First-principles data

NiCoZr<sub>4</sub> in I422, No. 97 by EAM (force field) => G<sub>VRH</sub> 36.55 GPa, VRH-averaged elastic modulus E 100.0 GPa, elastic constant C<sub>11</sub> 153.0 GPa, elastic constant C<sub>12</sub> 126.9 GPa, elastic constant C<sub>13</sub> 102.5 GPa, elastic constant C<sub>33</sub> 167.7 GPa
Sn<sub>3</sub>MgS<sub>2</sub>Se<sub>2</sub> in R-3m, No. 166 by SevenNet-l3i5 (machine-learned potential) => G<sub>VRH</sub> 21.22 GPa, VRH-averaged elastic modulus E 56.11 GPa, elastic constant C<sub>11</sub> 73.14 GPa, elastic constant C<sub>12</sub> 39.66 GPa, elastic constant C<sub>13</sub> 42.21 GPa, elastic constant C<sub>33</sub> 78.88 GPa
Be<sub>2</sub>ZnS<sub>2</sub>Se in C222, No. 21 by PET-OMAD-S (machine-learned potential) => G<sub>VRH</sub> 54.21 GPa, VRH-averaged elastic modulus E 135.5 GPa, isotropic Poisson ratio (VRH) 0.250, polycrystalline longitudinal sound velocity 6.299 km s⁻¹, aggregate shear-wave velocity V<sub>S</sub> 3.637 km s⁻¹, elastic Debye temperature θ<sub>D</sub> 484.3 K
RhMnZrGe in F-43m, No. 216, on the lattice of TiMnRhGe by r2SCAN => G<sub>VRH</sub> 129.1 GPa, VRH-averaged elastic modulus E 340.8 GPa, elastic constant C<sub>11</sub> 489.4 GPa, elastic constant C<sub>12</sub> 228.7 GPa, elastic constant C<sub>44</sub> 128.2 GPa
PbCa3O4 in Pm-3m by SevenNet-l3i5 (machine-learned potential) => G<sub>VRH</sub> 53.12 GPa, VRH-averaged elastic modulus E 134.0 GPa, elastic constant C<sub>11</sub> 172.6 GPa, elastic constant C<sub>12</sub> 54.04 GPa, elastic constant C<sub>44</sub> 49.36 GPa, isotropic Poisson ratio (VRH) 0.261
Al<sub>3</sub>NiMn<sub>2</sub> in P4/mmm, No. 123 by MACE-MPA-0 (machine-learned potential) => G<sub>VRH</sub> 74.74 GPa, VRH-averaged elastic modulus E 189.9 GPa, elastic constant C<sub>11</sub> 239.8 GPa, elastic constant C<sub>12</sub> 77.57 GPa, elastic constant C<sub>13</sub> 115.4 GPa, elastic constant C<sub>33</sub> 156.3 GPa
Al<sub>6</sub>CrZr in P4/mmm, No. 123 by r2SCAN (remark: doubtful) => G<sub>VRH</sub> 90.53 GPa, VRH-averaged elastic modulus E 211.3 GPa, elastic constant C<sub>11</sub> 197.5 GPa, elastic constant C<sub>12</sub> 74.68 GPa, elastic constant C<sub>13</sub> 46.76 GPa, elastic constant C<sub>33</sub> 221.2 GPa
RuMn<sub>4</sub>Hf<sub>5</sub> in P4/mmm, No. 123 by MACE-MPA-0 (machine-learned potential) => G<sub>VRH</sub> 81.87 GPa, VRH-averaged elastic modulus E 205.5 GPa, elastic constant C<sub>11</sub> 272.9 GPa, elastic constant C<sub>12</sub> 75.54 GPa, elastic constant C<sub>13</sub> 74.62 GPa, elastic constant C<sub>33</sub> 263.8 GPa
Sc5HfLi4 in P4/mmm by PET-OMat-S (machine-learned potential) => G<sub>VRH</sub> 19.37 GPa, VRH-averaged elastic modulus E 49.41 GPa, elastic constant C<sub>11</sub> 65.31 GPa, elastic constant C<sub>12</sub> 27.00 GPa, elastic constant C<sub>13</sub> 29.23 GPa, elastic constant C<sub>33</sub> 39.13 GPa
Pb<sub>2</sub>ZnY in P4/nmm, No. 129 by PET-OMAD-S (machine-learned potential) => G<sub>VRH</sub> 25.56 GPa, VRH-averaged elastic modulus E 66.31 GPa, elastic constant C<sub>11</sub> 84.08 GPa, elastic constant C<sub>12</sub> 38.02 GPa, elastic constant C<sub>13</sub> 42.36 GPa, elastic constant C<sub>33</sub> 76.01 GPa
Co<sub>4</sub>MoTi<sub>3</sub> in R-3m, No. 166 by PET-OMat-S (machine-learned potential) => G<sub>VRH</sub> 58.57 GPa, VRH-averaged elastic modulus E 157.0 GPa, elastic constant C<sub>11</sub> 251.1 GPa, elastic constant C<sub>12</sub> 127.4 GPa, elastic constant C<sub>13</sub> 110.3 GPa, elastic constant C<sub>33</sub> 275.2 GPa
TlK<sub>2</sub>As in Amm2, No. 38 by SevenNet-0 (machine-learned potential) => G<sub>VRH</sub> 7.44 GPa, VRH-averaged elastic modulus E 19.13 GPa, isotropic Poisson ratio (VRH) 0.286, polycrystalline longitudinal sound velocity 2.506 km s⁻¹, aggregate shear-wave velocity V<sub>S</sub> 1.373 km s⁻¹, elastic Debye temperature θ<sub>D</sub> 136.0 K
RhSc in P4/mmm, No. 123 by r2SCAN => G<sub>VRH</sub> 61.46 GPa, VRH-averaged elastic modulus E 162.2 GPa, elastic constant C<sub>11</sub> 242.5 GPa, elastic constant C<sub>12</sub> 101.8 GPa, elastic constant C<sub>13</sub> 106.4 GPa, elastic constant C<sub>33</sub> 236.4 GPa
Nb4ZnC2As in P-6m2 by MACE-MPA-0 (machine-learned potential) => G<sub>VRH</sub> 83.73 GPa, VRH-averaged elastic modulus E 216.2 GPa, elastic constant C<sub>11</sub> 281.8 GPa, elastic constant C<sub>12</sub> 117.8 GPa, elastic constant C<sub>13</sub> 131.3 GPa, elastic constant C<sub>33</sub> 231.9 GPa
BiSr<sub>2</sub>CsO<sub>5</sub> in Immm, No. 71 by SevenNet-l3i5 (machine-learned potential) => G<sub>VRH</sub> 40.75 GPa, VRH-averaged elastic modulus E 103.3 GPa, isotropic Poisson ratio (VRH) 0.267, polycrystalline longitudinal sound velocity 4.623 km s⁻¹, aggregate shear-wave velocity V<sub>S</sub> 2.606 km s⁻¹, elastic Debye temperature θ<sub>D</sub> 327.2 K
CaCdGa3 in I-4m2 by PET-MAD-S 1.6 (machine-learned potential) => G<sub>VRH</sub> 28.55 GPa, VRH-averaged elastic modulus E 73.02 GPa, elastic constant C<sub>11</sub> 90.67 GPa, elastic constant C<sub>12</sub> 33.03 GPa, elastic constant C<sub>13</sub> 34.20 GPa, elastic constant C<sub>33</sub> 113.8 GPa